crystal; space group; functional; hyperbolic bandwidth [eV]; metric chroma (C*); L* colour parameter; a* value; CIE b*; lowest principal plasma energy [eV]
LiCdIn; Pmma; r²SCAN; 0.00; 2; 88; -1; -2; 4.42
In3SiTe2; P-3m1; r²SCAN; 0.00; 4; 81; -2; -3; 4.83